Computed values

When the N–B complex (N(O)–B(Si)) in low quartz (silicon dioxide) (charge 0, spin 1, about C1 symmetry, nucleus: O with 1 B at 1.42 Å and 1 Si at 1.59 Å, 2.45 Å from the atom with the most spin) is calculated with r²SCAN on HSE06 geometries (remark: the ground state is unsure; HSE06, which gave the structure, may spread the hole too far; in a test radical the isotropic part was over 25% off the all-electron value), the a_iso(¹⁷O) is -1.08 MHz and the anisotropic ¹⁷O hyperfine coupling constant b (A∥ = a + 2b) is -3.67 MHz.
When fluorine interstitial defect in amorphous In-Ga-Zn oxide of metal composition In:Ga:Zn = 1:3:6 (fluoride site in the -1 state, F–cation distances 1.97 Å (Zn), 2.23 Å (Zn), 2.27 Å (In), EF at the CB edge, w.r.t. ½F₂) is calculated with DD-PBE0 (remark: a learned potential made the glass; not checked against measurements; one site in one model), the E_form, charge state -1 is -3.57 eV.
We ran detailed balance with unit sticking on rev-vdW-DF2 on SiF₃I adsorbed on δ-Ni₂Si(100) (b < a < c setting) with Ni termination (remark: this method missed its lab check on binding energies) and found that its base-10 logarithm of the desorption rate constant in s⁻¹ at 200 °C is 8.6, its base-10 logarithm of the desorption rate constant in s⁻¹ at 300 °C is 9.8 and its base-10 logarithm of the desorption rate constant in s⁻¹ at 400 °C is 10.7.
When the gas-phase dissociation C6H5F⁺ → Ph + F⁺ (parent molecule: fluorobenzene) is calculated with ωB97M-V//ωB97X-D3(BJ) (remark: not checked against measurements), the dissociation energy at 0 K is 13.93 eV.
We ran r²SCAN+rVV10 on a C atom (bonded to O and Mo, and to 2 Ru and Al of the surface; one of 2 alike) of intact adsorbed Mo(CO)6 on bare (110) face of RuAl (adsorbed at a surface density of 1.00 × 10¹⁴ per cm²) (remark: at best metastable, as a reacted form is lower) and found that its length of the C–O bond is 1.23 Å, its length of the C–Mo bond is 2.17 Å, its smallest r(C–Ru) to a substrate atom is 2.17 Å, its longest C–Ru(surf) bond length is 2.39 Å, its r(C_ads–Al_surf) is 2.26 Å and its height above the topmost non-hydrogen atom of the adsorbate-free surface is 1.7 Å.
When the reaction H* + H* → H2(g) (recombinative desorption) at two neighbouring top atoms (Ga-H and Ga-H) on H-covered GaN(0001), strained by +1.5% in its plane (H on three top atoms in four, 1.08 nm² cell) is calculated with transition-state theory on RPBE//r²SCAN+rVV10 (remark: r2SCAN+rVV10 missed its lab check on barriers), the lg(k/s⁻¹) at 700 °C is 3.2, the lg(k/s⁻¹) at 900 °C is 5.2 and the lg(k/s⁻¹) at 1100 °C is 6.7.
We ran r2SCAN on an H atom (of a hydroxyl; nearest O at 0.997 and 1.76 Å; its O has Ga at 1.86 Å (which has 4 O), Ga at 1.93 Å (4 O)) at interstitial H (charge +1; as a hydroxyl; nearest metals Ga at 2.4 Å, Ga at 2.5 Å, Zn at 2.9 Å, Zn at 3.1 Å and Ga at 3.2 Å) in low-density amorphous structure of InGaZnO₄ at 5.24 grams per cubic centimetre (remark: such values missed their lab check, which had only other elements; a learned potential made the glass) and found that its ²H quadrupole coupling constant C_Q is 0.202 MHz and its electric field gradient asymmetry parameter is 0.13.
We ran HSE06-D3(BJ)//r²SCAN+rVV10 on the reaction Ru(dmbd)(CO)2* + H2 → Ru(dmbd)(CO)2(H2) (which leaves the surface) on amorphous HfO₂ surface with OH groups at a density of 6.7 nm⁻², following the adsorption step Ru(DMBD)(CO)₃ → Ru(DMBD)(CO)₂* + CO (1.19 nm² periodic slab model) (remark: not checked against measurements; a lower path may exist; one patch of a glass that a learned potential made; the precursor's own reaction is doubtful; the reference surface relaxed to a lower form; the saddle may be that of another motion) and found that its apparent activation energy relative to the separated reactants is 0.49 eV.
We ran r²SCAN+rVV10 on an inhibitor layer of butanethiol (bound by BuSH → C4H9S* + ½ H2) on bare Mo(110) (1.54 nm² cell, 0.7 molecules per nm²) and found that its work function Φ is 4.15 eV.
When the reaction N-AlMe2* + NH3 → N-AlMe(NH2)* + CH4 (co-reactant's ligand exchange; following N-H* + AlMe3 → N-AlMe2* + CH4; the grafted Al is bonded to one N and one NH2 of the surface) on AlN(10-10) surface with every top-layer Al capped by one NH₂ and every top-layer N capped by one H (0.93 nm² simulation cell) is calculated with rev-vdW-DF2//r²SCAN+rVV10 (remark: r2SCAN+rVV10 missed its lab check on barriers; a higher saddle may lie on the way), the activation barrier from the adsorbed state is 1.54 eV, the TS energy vs. separated reactants is 1.20 eV and the activation energy of the reverse reaction starting from the adsorbed products is 1.91 eV.
When the reaction O-H* + Hf(NMe2)4 → O-Hf(NMe2)3* + HNMe2 (Hf(NMe2)4 = tetrakis(dimethylamido)hafnium) at a full inhibitor layer of aniline (bound by aniline + OH* → C6H6N* + H2O; 4.5 per nm²) on amorphous Al2O3 with 7.2 OH per nm² (1.11 nm² cell, gas at 10 Pa) is calculated with transition-state theory on r²SCAN+rVV10 (remark: not checked against measurements; from a constrained structure, not a true saddle; one patch of a glass that a learned potential made; the slab has a lower form; with estimated vibrations), the log10 of the pre-exponential factor for the reaction from the adsorbed state in s⁻¹ at 250 °C is 9.9 and the log10 of the rate constant from the adsorbed state in s⁻¹ at 250 °C is -86.8.
We ran r²SCAN+rVV10 on the band of the umbrella of CH3 bonded to Si (3 modes per cell) at the reacting site after the step Si-H* + SiMe3(NMe2) → Si-SiMe3* + HNMe2 on H-terminated Si₀.₅Ge₀.₅(100)-(2×1) (one H per dimer atom) (slab model with a cell area of 1.2 nm²) (remark: not checked against measurements; this method's intensities are noisy on Si and Ge, and weak ones by twofold or more; one random arrangement of the alloy; the product may have lower forms) and found that its infrared intensity I⊥ (per cell, field perpendicular to the surface plane) is 5.9 km/mol.
We ran rev-vdW-DF2 on the CHCCHCHCCHO* fragmentation step giving CHCCHCHC* + HCO* on an W(110) slab and found that its TS bond distance of the cleaving C–C bond is 2.00 Å, its absolute value of the transition-state imaginary frequency, frozen slab is 382 1/cm, its transition-state net Bader charge of the adsorbate is -2.81 e and its zero-point energy contribution to the forward activation barrier is -0.07 eV.
We ran detailed balance with unit sticking on optB88-vdW//rev-vdW-DF2 on AlCl on the (111) surface of rhodium (remark: the same calculation in rev-vdW-DF2 missed its lab check on binding energies) and found that its base-10 logarithm of the desorption rate constant in s⁻¹ at 200 °C is -18.5, its base-10 logarithm of the desorption rate constant in s⁻¹ at 300 °C is -12.6 and its base-10 logarithm of the desorption rate constant in s⁻¹ at 400 °C is -8.4.
When (Ca, O)-codoped rock-salt Al₀.₆₇Sc₀.₃₃N with 4.17% of the cations replaced by Ca and 4.17% of the anions by O (zero pressure, one Al₃₀Sc₁₆Ca₂N₄₆O₂ SQS) is calculated with PBEsol (remark: not checked against measurements), the a-axis lattice parameter is 4.247 Å.
When EtCOOH adsorbed on bare monoclinic WO3(001) (molecularly adsorbed at 0.92 per nm²) is calculated with r²SCAN+rVV10, the d_min(O_ads-W_surf) is 2.18 Å, the r_min(H···O), hydrogen bond O–H···O with adsorbate as H donor is 1.74 Å, the maximum adsorption-induced C–O bond length change is -0.049 Å, the maximum adsorption-induced O–H bond length change is 0.025 Å and the largest change in C-C bond length on adsorption is 0.019 Å.